First-principles data

Compound  Space group  Case  observed  Theory  Remark  ΔEf [eV per atom]
C8H7PO2  P2_1  -  -  r2SCAN+D3(BJ)  -  -0.16
Ag3InGa2Se6  I-4  -  -  SOGGA11  doubtful: it includes the strain energy of another functional's geometry  -0.33
Sn5Se4Te  Immm  -  -  PET-OMat-S (machine-learned potential)  -  -0.40
Zn2TiO4  P4322  -  formation enthalpy -1649.8 kJ/mol (tetragonal, 298 K)  MACE-MPA-0 (machine-learned potential)  -  -2.25
Pd5Cu2Sb  I4/mmm  -  -  vdW-DF-cx  doubtful: it includes the strain energy of another functional's geometry  -0.27
WTeO6  P-3  -  -  r2SCAN  -  -1.64
Sc4GeTe3  Pm-3m  Immm ordering, 50% unlike pairs  -  MACE-MPA-0 (machine-learned potential)  -  -1.05
Sc2BiS  R-3m  -  -  vdW-DF3-opt1  -  -1.38
AlSc7N8  R-3m  -  -  r2SCAN  -  -2.09
CsRbCaFeH6  P3m1  -  -  HSE06  -  -0.24
C2H3P5O2  P2_12_12_1  -  -  LDA  -  -0.23
Cs2GaInI6  P4/mmm  -  -  HSE06  doubtful: it includes the strain energy of another functional's geometry  -1.06
Ti4MnMoNi2  P4/mmm  -  -  PBEsol  -  -0.33
Ba2Sr2SnS5  P1  P1 ordering, 56% unlike pairs  -  r2SCAN  doubtful: it includes the strain energy of another functional's geometry  -2.02
Pt5Li4  I4/mmm  -  -  PBEsol  -  -0.40
MoPt7  P-6m2  -  -  optB86b-vdW  -  -0.09
Cr3SiP  Cmcm  -  -  SevenNet-0 (machine-learned potential)  -  -0.33
TaRuPt4  F-43m  -  -  HSE06  -  -0.14
NbWIr6  P-3m1  -  -  rMS-RPBEl  doubtful: it includes the strain energy of another functional's geometry  -0.52
Ca4Sn3O10  I4/mmm  -  -  PBEsol  -  -2.24
In2Pb3S3Te3  R3m  -  -  rVV10  -  -0.41
La4Ge2SSe  Imma  Imma ordering, 62% unlike pairs  -  PBEsol  -  -1.48
ZrMo2C2  Immm  -  -  r2SCAN  -  -0.45
La2Mn2CGa2  C2/m  -  -  PBEsol  -  -0.32